Computed values

When In2AlP2As (I-4m2) (+1.6% biaxial (001) strain at constant perpendicular cell length) is calculated with M06-SX, the calculated VBM–CBM gap is 1.63 eV.
We ran r2SCAN on Pb3HgSeTe3 (Amm2) and found that its calculated VBM–CBM gap is 0.49 eV.